harmonic transition-state theory on RPBE//rev-vdW-DF2 predicts that the reaction CH₃CH(CH₃)CH₃* → CH₃C(CH₃)CH₃* + H* on Ru/Si-terminated CsCl-type RuSi(110) (remark: the reactant is unbound in this method, so this means little) has a log10 of the forward rate constant in s⁻¹ at 200 °C of -4.3, a log10 of the forward rate constant in s⁻¹ at 300 °C of -1.4 and a log10 of the forward rate constant in s⁻¹ at 400 °C of 0.6.
harmonic transition-state theory on rev-vdW-DF2 predicts that CHNH* → CH* + NH* on Al/Rh-terminated RhAl(110) (remark: this method missed its lab check on barriers) has a log10 of the forward rate constant in s⁻¹ at 200 °C of -1.2, a log10 of the forward rate constant in s⁻¹ at 300 °C of 1.3, a log10 of the forward rate constant in s⁻¹ at 400 °C of 3.1 and a log10 of the site-normalized backward rate constant in s⁻¹ at unit coverages, 300 °C of 2.6.
harmonic transition-state theory on RPBE//rev-vdW-DF2 gives RhF* → Rh* + F* on Rh(111) a log10 of the forward rate constant in s⁻¹ at 200 °C of 3.8, a log10 of the forward rate constant in s⁻¹ at 300 °C of 5.3, a log10 of the forward rate constant in s⁻¹ at 400 °C of 6.4 and a log10 of the site-normalized backward rate constant in s⁻¹ at unit coverages, 300 °C of 12.6.
harmonic transition-state theory on optB88-vdW//rev-vdW-DF2 gives the reaction SiH3N(CH3)2* → SiH2N(CH3)2* + H* on Mo(110) (remark: the same calculation in rev-vdW-DF2 missed its lab check on barriers; it probably has a faster way to split) a log10 of the forward rate constant in s⁻¹ at 200 °C of 12.8, a log10 of the forward rate constant in s⁻¹ at 300 °C of 12.9, a log10 of the forward rate constant in s⁻¹ at 400 °C of 12.9, a log10 of the site-normalized backward rate constant in s⁻¹ at unit coverages, 300 °C of 9.7 and a log10 γ at 300 °C, γ = reaction probability per gas-surface collision of 0.0.
harmonic transition-state theory on r2SCAN+rVV10//rev-vdW-DF2 predicts that SiI₂N(CH₃)₂* dissociation to N(CH₃)₂* + SiI₂* on Si-terminated MoSi₂(112) (tetragonal phase) (remark: the same calculation in rev-vdW-DF2 missed its lab check on barriers) has a log10 of the forward rate constant in s⁻¹ at 200 °C of 10.2, a log10 of the forward rate constant in s⁻¹ at 300 °C of 10.7 and a log10 of the forward rate constant in s⁻¹ at 400 °C of 11.1.
harmonic transition-state theory on r2SCAN+rVV10//rev-vdW-DF2 predicts that SiH₂Cl* → SiHCl* + H* on Co/Si-terminated CoSi(100) (remark: the same calculation in rev-vdW-DF2 missed its lab check on barriers; the slab's lower magnetic state isn't used) has a log10 of the forward rate constant in s⁻¹ at 200 °C of 10.5, a log10 of the forward rate constant in s⁻¹ at 300 °C of 11.1 and a log10 of the forward rate constant in s⁻¹ at 400 °C of 11.5.
harmonic transition-state theory on r2SCAN+rVV10//rev-vdW-DF2 gives the reaction TiCpCl3* + H* → TiCl3* + CpH* on Al-terminated Al3Ti(110) (remark: the same calculation in rev-vdW-DF2 missed its lab check on barriers; may include the slab's own magnetism; the path may rise further; a lower minimum lies just before the saddle; only an estimate, as no saddle converged) a log10 of the forward rate constant in s⁻¹ at 200 °C, per site at unit coverages of 11.2, a log10 of the forward rate constant in s⁻¹ at 300 °C, per site at unit coverages of 11.2 and a log10 of the forward rate constant in s⁻¹ at 400 °C, per site at unit coverages of 11.3.
harmonic transition-state theory on rev-vdW-DF2 gives the reaction Ir(C2H4)2(Cp)* → Ir(cyclo[CCHCHCHCH])(C2H4)2* + H* on Si-terminated IrSi(011) (axes b < a < c) (remark: this method missed its lab check on barriers; an adsorbed state has a lower form, perhaps behind a barrier) a log10 of the forward rate constant in s⁻¹ at 200 °C of 8.0, a log10 of the forward rate constant in s⁻¹ at 300 °C of 8.7 and a log10 of the forward rate constant in s⁻¹ at 400 °C of 9.3.